Simulation summary

V3Al2C (space group P4132) by DFT (r2SCAN) => bulk modulus B 200 GPa
(10-1)-oriented monocalcium aluminate surface (space group P21, #4) by DFT (r2SCAN) => valence band maximum below the vacuum level 6.9 eV